Computed values

Task: estimate the r²SCAN result for an In atom (bonded to 6 O; to 5 O without the defect; 3.20 Å from the defect) at an O vacancy holding two H (charge +2; as one H on metal and a hydroxyl; the missing O was bonded to 3 Zn; nearest metals Zn at 1.8 Å, Zn at 2.2 Å, Zn at 2.5 Å, Zn at 3.2 Å and In at 3.7 Å) in a-InGaZnO₄ cooled at a rate of 270 × 10¹² K/s (remark: such values missed their lab check, which had only other elements; a learned potential made the glass).
Answer: QCC C_Q for In-115 -189 MHz and EFG asymmetry parameter η 0.76

Q: What does r²SCAN with HSE06 band edges give for a substitutional rhodium dopant (RhC) in cubic diamond (C) (remark: less sure for a partly filled d or f shell; the host's gap may be too narrow)?
A: The ε(1+/0) − E_v is 3.07 eV, the E_c − ε(1+/0) is 2.23 eV, the ε(0/1−) − E_v is 4.34 eV and the E_c − ε(0/1−) is 0.96 eV.